Relaxed structures from a DFT study of interstitial Ni at the perfect basal screw dislocation in GaN (P63mc)

They can include metastable forms and reference structures, such as a clean host or a free molecule. Learned potentials proposed many of the starting structures, and made any amorphous part.

The defect in the dipole's cell (Ga288N288Ni), relaxed in r2SCAN:
577
Lattice="16.6421 -15.5336 1.5917 16.5744 15.5336 -1.592 0 0 12.7345" pbc="T T T"
N 23.266 7.479 -0.729
Ga 10.368 8.075 -0.617
N 12.209 7.446 -0.468
Ga 21.425 8.105 -0.536
N 21.434 10.054 -0.505
Ga 12.212 10.668 -0.475
N 21.417 4.93 -0.435
Ga 12.219 5.497 -0.413
N 17.738 7.462 -0.414
Ga 15.897 8.093 -0.398
N 15.901 10.043 -0.397
Ga 17.738 10.684 -0.398
Ga 21.377 2.996 -0.305
N 15.904 4.866 -0.315
Ga 17.738 5.513 -0.33
N 17.736 12.633 -0.323
Ga 15.897 13.267 -0.292
N 12.201 2.263 -0.182
N 17.722 2.277 -0.138
Ga 15.889 2.916 -0.145
Ga 23.092 0.551 0.026
N 15.926 -0.316 0.14
N 21.384 -0.306 0.146
Ga 17.755 0.329 0.121
Ga 12.238 0.318 0.181
N 3.863 2.275 0.209
N 26.111 2.277 0.217
Ga 29.745 2.913 0.182
N 17.767 -2.9 0.332
Ga 15.928 -2.266 0.301
N 12.246 -2.913 0.385
Ga 21.47 -2.256 0.431
N 10.428 -0.322 0.376
Ga 10.413 -2.265 0.526
N 10.407 -5.484 0.637
Ga 7.609 2.902 0.564
Ga 24.339 3.013 0.641
N 7.613 4.851 0.617
Ga 26.083 5.524 0.577
Ga 23.311 -4.842 0.682
N 23.307 -2.876 0.687
Ga 6.701 -4.844 0.924
N 24.237 4.914 0.872
Ga 24.204 8.087 0.855
N 27.018 -5.51 0.953
N 6.691 -2.89 0.957
Ga 9.443 5.486 0.971
N 9.433 7.438 0.963
Ga 27.02 -2.27 1.098
N 20.5 7.472 1.076
Ga 13.136 8.083 1.131
N 13.14 10.031 1.121
Ga 20.505 10.681 1.107
N 28.858 -2.918 1.219
Ga 4.855 -2.269 1.17
N 9.391 2.247 1.245
N 13.147 4.857 1.201
Ga 20.498 5.526 1.176
N 14.976 7.452 1.193
Ga 18.66 8.1 1.171
N 18.664 10.049 1.184
Ga 14.977 10.675 1.197
N 27.045 -0.322 1.255
Ga 6.645 0.35 1.315
N 18.666 4.872 1.265
Ga 14.981 5.502 1.264
N 14.978 12.624 1.285
Ga 18.66 13.268 1.277
N 4.839 -0.319 1.39
Ga 28.858 0.32 1.421
N 20.497 2.282 1.367
Ga 13.133 2.911 1.399
Ga 18.656 2.918 1.426
N 32.539 -0.317 1.462
Ga 1.151 0.328 1.482
N 14.964 2.27 1.46
N 15.006 -13.261 1.72
N 18.703 -0.31 1.735
Ga 14.997 0.322 1.712
Ga 18.683 -12.612 1.751
N 13.174 -0.322 1.787
Ga 20.548 0.336 1.755
N 28.81 2.265 1.765
Ga 4.796 2.925 1.841
N 18.699 -10.662 1.91
Ga 15.018 -10.031 1.912
N 15.008 -2.908 1.907
Ga 18.697 -2.263 1.914
Ni 24.038 1.228 1.935
Ga 26.965 2.893 1.915
N 13.181 -10.672 1.966
Ga 20.536 -10.023 2.001
N 15.01 -8.08 1.987
Ga 13.171 -7.444 2.05
Ga 18.695 -7.442 2.01
N 18.696 -5.493 2.002
Ga 15.01 -4.857 1.991
N 20.529 -2.915 2.012
Ga 13.171 -2.27 1.952
Ga 9.444 0.319 1.958
N 6.59 2.241 2.027
N 20.534 -8.075 2.1
N 13.172 -5.496 2.066
Ga 20.537 -4.865 2.077
N 26.988 4.846 2.138
N 9.476 -8.067 2.205
Ga 9.473 -4.853 2.244
N 9.463 -2.903 2.158
Ga 6.664 5.485 2.199
Ga 24.237 -7.454 2.315
N 24.246 -5.498 2.296
Ga 24.279 -2.341 2.326
N 7.635 -5.491 2.492
Ga 26.1 -4.892 2.546
Ga 7.64 -2.255 2.538
N 24.475 -0.471 2.463
Ga 23.282 5.455 2.528
N 23.273 7.423 2.463
N 10.388 4.848 2.602
Ga 10.37 8.066 2.574
N 26.114 -2.96 2.655
N 12.212 7.442 2.717
Ga 21.439 8.088 2.651
N 21.439 10.042 2.679
Ga 12.218 10.656 2.713
N 3.923 -2.901 2.762
Ga 29.781 -2.275 2.838
N 7.687 -0.312 2.755
Ga 10.376 2.905 2.834
N 21.433 4.862 2.757
Ga 12.221 5.494 2.77
N 17.738 7.457 2.768
Ga 15.898 8.09 2.785
N 15.901 10.04 2.786
Ga 17.739 10.681 2.786
N 15.903 4.864 2.868
Ga 17.739 5.507 2.852
N 17.737 12.631 2.862
Ga 15.899 13.265 2.892
N 2.08 -0.316 3.048
N 29.787 -0.324 3.006
Ga 3.904 0.339 3.03
Ga 26.185 0.257 2.959
N 12.201 2.261 2.999
N 17.722 2.274 3.04
Ga 15.89 2.914 3.034
Ga 21.329 2.914 2.987
Ga 31.614 0.321 3.071
N 23 2.078 3.14
N 17.761 -13.259 3.32
Ga 15.929 -12.619 3.326
N 15.927 -0.319 3.319
Ga 17.758 0.326 3.296
N 21.407 -0.401 3.433
Ga 12.238 0.317 3.362
N 3.863 2.274 3.392
Ga 29.746 2.91 3.364
N 15.939 -10.67 3.491
Ga 17.775 -10.027 3.507
N 17.769 -2.907 3.511
Ga 15.93 -2.269 3.483
N 26.025 2.235 3.542
N 21.464 -10.659 3.595
Ga 12.251 -10.039 3.583
N 12.241 -8.086 3.645
N 17.772 -8.079 3.594
Ga 15.932 -7.443 3.579
N 15.934 -5.494 3.583
Ga 17.773 -4.857 3.585
N 12.245 -2.916 3.568
Ga 21.44 -2.331 3.629
N 10.428 -0.324 3.558
Ga 21.463 -7.451 3.71
N 21.463 -5.5 3.694
Ga 12.245 -4.862 3.663
Ga 10.412 -2.268 3.709
Ga 7.609 2.901 3.747
Ga 10.404 -7.443 3.792
N 10.406 -5.494 3.823
Ga 23.205 0.157 3.826
N 7.613 4.849 3.801
Ga 26.059 5.486 3.778
N 23.303 -8.095 3.886
Ga 23.307 -4.882 3.879
N 23.29 -2.936 3.892
Ga 24.204 8.078 4.034
Ga 6.702 -4.847 4.107
N 6.691 -2.893 4.14
N 24.229 4.843 4.122
N 27.023 -5.522 4.155
Ga 9.444 5.481 4.157
N 9.434 7.431 4.151
Ga 27.036 -2.306 4.295
Ga 24.23 2.9 4.267
N 20.502 7.457 4.256
Ga 13.136 8.081 4.317
N 13.143 10.028 4.311
Ga 20.506 10.678 4.287
N 28.872 -2.932 4.41
Ga 4.855 -2.271 4.353
N 9.392 2.247 4.428
N 13.145 4.856 4.385
Ga 14.98 5.501 4.446
Ga 20.501 5.509 4.355
N 14.977 7.451 4.377
Ga 18.662 8.094 4.352
N 18.666 10.044 4.367
Ga 14.979 10.672 4.382
N 27.1 -0.362 4.523
Ga 6.645 0.35 4.498
N 18.66 4.872 4.45
N 14.983 12.621 4.471
Ga 18.661 13.267 4.461
N 4.839 -0.32 4.572
N 32.542 -0.319 4.646
Ga 28.891 0.312 4.638
N 14.963 2.269 4.64
N 20.404 2.257 4.607
Ga 13.131 2.91 4.581
Ga 18.608 2.921 4.632
Ga 1.154 0.327 4.665
N 15.006 -13.264 4.902
Ga 18.683 -12.613 4.934
N 18.656 -0.329 4.928
Ga 14.996 0.321 4.892
N 13.172 -0.323 4.968
Ga 20.472 0.322 4.952
N 28.836 2.261 4.956
Ga 4.797 2.924 5.024
N 18.699 -10.664 5.093
Ga 15.016 -10.032 5.094
N 15.007 -2.91 5.088
Ga 13.169 -2.271 5.133
Ga 18.681 -2.277 5.104
Ga 9.444 0.318 5.14
Ga 27.011 2.908 5.112
N 13.18 -10.675 5.151
Ga 20.535 -10.025 5.186
N 15.01 -8.082 5.17
Ga 13.17 -7.447 5.23
Ga 18.693 -7.445 5.194
N 13.172 -5.499 5.248
N 18.691 -5.497 5.188
Ga 15.009 -4.859 5.173
N 20.514 -2.926 5.229
N 6.591 2.24 5.211
N 20.533 -8.078 5.288
Ga 20.532 -4.873 5.276
N 9.462 -2.905 5.341
N 27.004 4.855 5.334
N 9.469 -8.092 5.393
Ga 9.472 -4.855 5.427
N 24.298 -0.374 5.398
Ga 6.664 5.484 5.385
Ga 24.238 -7.464 5.504
N 24.246 -5.513 5.489
Ga 24.256 -2.311 5.502
N 23.269 7.445 5.65
N 7.635 -5.498 5.673
Ga 26.087 -4.885 5.732
Ga 7.64 -2.255 5.721
Ga 23.27 5.492 5.724
N 26.082 -2.939 5.841
N 10.387 4.847 5.788
Ga 10.368 8.073 5.758
Ga 21.432 8.092 5.832
N 3.924 -2.903 5.944
N 7.687 -0.313 5.937
N 21.432 4.867 5.94
N 12.209 7.445 5.901
N 21.437 10.044 5.862
Ga 12.213 10.663 5.896
Ga 29.789 -2.279 6.027
N 23.189 2.22 5.979
Ga 10.375 2.904 6.019
Ga 12.218 5.496 5.954
Ga 17.734 5.511 6.035
N 17.736 7.46 5.952
Ga 15.897 8.091 5.968
N 15.902 10.04 5.972
Ga 17.74 10.68 5.968
N 17.739 12.629 6.045
Ga 26.067 0.309 6.073
Ga 21.396 2.909 6.122
N 15.898 4.866 6.052
Ga 15.901 13.264 6.078
N 2.082 -0.317 6.232
N 29.812 -0.33 6.207
Ga 3.905 0.339 6.214
N 12.2 2.261 6.183
N 17.691 2.272 6.239
Ga 15.87 2.917 6.225
Ga 31.629 0.321 6.262
N 17.763 -13.26 6.503
Ga 15.932 -12.619 6.507
N 15.909 -0.321 6.507
Ga 12.236 0.317 6.544
Ga 17.733 0.326 6.486
N 21.439 -0.328 6.594
N 3.865 2.273 6.576
Ga 29.764 2.915 6.551
N 15.941 -10.669 6.672
Ga 17.776 -10.027 6.691
N 17.758 -2.909 6.702
Ga 15.922 -2.27 6.668
N 10.426 -0.323 6.739
N 26.014 2.252 6.691
N 21.464 -10.66 6.779
Ga 12.26 -10.03 6.768
N 12.243 -8.08 6.829
N 17.771 -8.078 6.779
Ga 15.932 -7.443 6.762
N 15.931 -5.494 6.768
Ga 12.245 -4.863 6.845
Ga 17.769 -4.858 6.771
N 12.245 -2.917 6.75
Ga 21.457 -2.281 6.812
Ga 23.247 0.356 6.787
Ga 21.465 -7.451 6.896
N 21.466 -5.502 6.883
Ga 10.412 -2.266 6.891
Ga 7.61 2.902 6.933
Ga 10.402 -7.446 6.97
N 10.405 -5.495 7.004
N 7.614 4.85 6.987
Ga 26.062 5.506 6.96
N 23.302 -8.098 7.074
Ga 23.306 -4.87 7.059
N 23.287 -2.922 7.064
Ga 24.205 8.098 7.217
N 27.017 -5.512 7.337
Ga 6.702 -4.847 7.287
N 6.691 -2.893 7.322
N 24.23 4.872 7.303
Ga 9.444 5.486 7.341
N 9.432 7.437 7.335
Ga 24.229 2.926 7.369
N 20.499 7.462 7.438
Ga 4.856 -2.27 7.536
Ga 27.026 -2.276 7.467
Ga 20.495 5.512 7.53
Ga 13.133 8.086 7.5
Ga 18.659 8.097 7.535
N 13.139 10.034 7.493
Ga 20.504 10.684 7.469
N 28.859 -2.923 7.59
N 27.05 -0.33 7.639
N 9.392 2.247 7.613
N 13.142 4.859 7.57
N 18.658 4.875 7.631
Ga 14.975 5.505 7.63
N 14.973 7.454 7.56
N 18.665 10.047 7.551
Ga 14.976 10.675 7.565
Ga 18.661 13.269 7.644
Ga 6.645 0.351 7.682
N 20.442 2.274 7.75
N 14.977 12.624 7.653
N 4.84 -0.32 7.756
N 32.55 -0.32 7.835
Ga 28.863 0.316 7.8
N 14.95 2.27 7.829
Ga 13.123 2.913 7.768
Ga 18.626 2.924 7.797
Ga 1.159 0.328 7.852
N 15.02 -13.263 8.088
Ga 18.686 -12.612 8.116
N 18.664 -0.319 8.102
Ga 14.983 0.322 8.077
Ga 20.483 0.341 8.116
N 28.832 2.266 8.127
N 13.163 -0.324 8.153
Ga 4.796 2.926 8.208
N 13.19 -10.671 8.335
N 18.701 -10.662 8.277
Ga 15.023 -10.028 8.278
N 15.002 -2.91 8.274
Ga 13.166 -2.271 8.317
Ga 18.683 -2.269 8.284
Ga 9.445 0.319 8.324
Ga 27.008 2.917 8.264
Ga 20.536 -10.023 8.37
N 15.011 -8.079 8.354
Ga 13.172 -7.442 8.414
Ga 18.696 -7.44 8.378
N 13.171 -5.495 8.432
N 18.696 -5.491 8.371
Ga 15.008 -4.858 8.357
N 20.521 -2.903 8.402
N 24.306 -0.326 8.443
N 6.59 2.241 8.395
N 20.534 -8.076 8.473
Ga 20.536 -4.856 8.455
N 9.464 -2.9 8.523
N 27.009 4.863 8.507
N 9.469 -8.077 8.577
Ga 9.474 -4.849 8.608
Ga 6.664 5.488 8.568
Ga 24.238 -7.454 8.688
N 24.245 -5.5 8.67
Ga 24.249 -2.268 8.653
N 23.266 7.472 8.828
N 7.637 -5.484 8.856
Ga 26.082 -4.863 8.912
Ga 7.641 -2.253 8.903
Ga 23.266 5.527 8.89
Ga 10.365 8.082 8.94
N 26.073 -2.913 9.015
N 23.185 2.239 9.016
N 10.387 4.848 8.972
Ga 21.427 8.106 9.012
N 21.436 10.055 9.045
N 3.924 -2.899 9.127
N 7.688 -0.311 9.12
N 21.431 4.889 9.122
Ga 12.217 5.499 9.139
N 12.206 7.449 9.085
N 17.734 7.463 9.134
Ga 12.21 10.67 9.079
Ga 29.781 -2.273 9.207
Ga 26.06 0.322 9.224
Ga 10.374 2.906 9.205
N 15.897 4.868 9.234
Ga 17.73 5.514 9.215
Ga 15.895 8.094 9.152
N 15.9 10.043 9.154
Ga 17.738 10.683 9.151
N 17.736 12.633 9.228
Ga 21.394 2.936 9.28
Ga 15.898 13.267 9.26
N 2.084 -0.316 9.418
N 29.793 -0.324 9.374
Ga 3.906 0.34 9.398
Ga 31.618 0.322 9.439
N 12.199 2.263 9.371
N 17.699 2.276 9.408
Ga 15.874 2.918 9.402
N 17.77 -13.26 9.687
Ga 15.943 -12.616 9.691
N 15.906 -0.32 9.685
Ga 12.236 0.318 9.732
Ga 17.726 0.33 9.658
Ga 29.774 2.918 9.72
N 21.434 -0.306 9.755
Ga 23.24 0.375 9.828
N 3.864 2.275 9.76
N 26.017 2.27 9.836
N 15.946 -10.667 9.857
Ga 12.265 -10.024 9.947
Ga 17.78 -10.023 9.874
Ga 15.934 -7.44 9.946
N 12.245 -2.913 9.936
N 17.761 -2.906 9.882
Ga 15.923 -2.268 9.851
N 10.427 -0.321 9.926
N 21.465 -10.658 9.963
N 12.245 -8.075 10.012
N 17.774 -8.074 9.962
N 15.932 -5.491 9.951
Ga 12.247 -4.858 10.029
Ga 17.771 -4.855 9.953
Ga 21.459 -2.264 9.989
Ga 21.466 -7.442 10.078
N 21.47 -5.49 10.062
Ga 10.412 -2.264 10.075
Ga 7.609 2.903 10.116
Ga 26.069 5.528 10.129
Ga 10.407 -7.433 10.151
N 10.407 -5.485 10.187
Ga 23.308 -4.845 10.236
N 23.293 -2.889 10.232
N 7.613 4.851 10.169
N 23.302 -8.092 10.256
Ga 24.233 2.976 10.402
Ga 24.206 8.11 10.398
N 27.013 -5.5 10.516
Ga 6.701 -4.839 10.471
N 6.691 -2.887 10.506
N 24.236 4.91 10.45
Ga 9.442 5.487 10.522
N 9.43 7.439 10.514
Ga 27.019 -2.262 10.646
N 20.495 7.478 10.619
Ga 4.855 -2.268 10.72
Ga 20.485 5.534 10.706
N 14.975 7.455 10.745
Ga 13.134 8.087 10.683
Ga 18.655 8.103 10.719
N 13.14 10.035 10.673
N 18.662 10.051 10.734
Ga 14.976 10.677 10.748
Ga 20.503 10.686 10.654
N 28.853 -2.916 10.772
N 27.037 -0.316 10.807
N 9.39 2.248 10.798
N 13.145 4.859 10.752
N 18.653 4.882 10.811
Ga 14.979 5.505 10.816
N 14.976 12.626 10.835
Ga 18.659 13.27 10.828
N 4.84 -0.318 10.941
Ga 6.646 0.351 10.866
N 20.434 2.29 10.909
N 32.542 -0.317 11.014
Ga 1.153 0.329 11.034
Ga 28.855 0.319 10.975
N 14.963 2.272 11.014
Ga 13.131 2.912 10.952
Ga 18.618 2.932 10.97
N 15.024 -13.263 11.265
Ga 18.685 -12.611 11.303
N 13.171 -0.321 11.339
N 18.644 -0.319 11.269
Ga 14.994 0.323 11.265
Ga 20.444 0.354 11.265
N 28.854 2.267 11.291
Ga 4.796 2.926 11.392
Ga 27.045 2.931 11.395
N 13.193 -10.667 11.513
N 18.701 -10.661 11.461
Ga 15.026 -10.026 11.461
N 15.013 -8.077 11.537
Ga 15.011 -4.855 11.542
N 15.007 -2.907 11.459
Ga 13.169 -2.269 11.502
Ga 18.686 -2.268 11.464
Ga 9.444 0.32 11.51
Ga 20.537 -10.021 11.553
Ga 13.175 -7.439 11.597
Ga 18.697 -7.437 11.562
N 13.173 -5.492 11.616
N 18.698 -5.487 11.555
Ga 20.538 -4.851 11.635
N 20.527 -2.899 11.579
N 24.289 -0.289 11.566
N 6.59 2.241 11.579
N 20.535 -8.073 11.654
N 9.464 -2.897 11.708
N 27.012 4.875 11.673
N 9.472 -8.06 11.756
N 24.243 -5.49 11.848
Ga 9.475 -4.845 11.792
Ga 24.241 -2.228 11.836
Ga 6.664 5.488 11.75
Ga 24.237 -7.447 11.869
N 7.637 -5.475 12.04
N 23.162 2.395 11.987
Ga 26.079 -4.851 12.094
Ga 7.64 -2.253 12.089
Ga 23.261 5.538 12.051
N 26.066 -2.896 12.196
N 10.388 4.849 12.153
N 3.922 -2.897 12.311
N 7.688 -0.311 12.306
Ga 29.78 -2.27 12.388
Ga 26.047 0.339 12.405
Ga 10.376 2.906 12.387
N 2.08 -0.315 12.6
N 29.79 -0.321 12.551
Ga 3.904 0.34 12.582
Ga 31.614 0.324 12.621
N 17.763 -13.258 12.872
Ga 15.932 -12.617 12.878
N 15.942 -10.668 13.042
N 21.465 -10.658 13.146
Ga 12.269 -10.021 13.127
Ga 17.777 -10.025 13.059
N 17.772 -8.076 13.145
Ga 15.934 -7.44 13.131
N 15.934 -5.491 13.135
Ga 17.773 -4.852 13.137
N 12.248 -8.072 13.194
N 21.475 -5.491 13.24
Ga 12.248 -4.858 13.214
Ga 10.409 -7.431 13.336
Ga 21.468 -7.443 13.26
N 23.303 -8.093 13.436
